{"compound": "HfZnCuLiS4", "space_group": "P222", "system": "uniaxial strain ∥ [010]: -2%", "method": "HSE06", "longest distance from Li to its first shell of neighbours [Å]": 2.392, "mean transverse strain [%]": 0.711}